Simulation summary

| Crystal | Symmetry | System | Theory | Ionization potential [eV] |
|---|---|---|---|---|
| KScSeTe | R3m | (11-20) surface, 8.2 Å film | AM05 | 4.2 |